Simulation summary

compound & system & theory & net spin on the atom (in its Voronoi cell) [electrons] \\
\hline
diamond cubic Si & (Cu$_{\mathrm{i}}$–Zn$_{\mathrm{Si}}$) defect complex, charge 0, spin 1/2, about Cs symmetry, nucleus: Cu with 1 Zn at 2.32 Å and 7 Si at 2.52 to 2.89 Å, part of the defect, 2.53 Å from the atom with the most spin & PBEsol on HSE06 geometries & 0.047 \\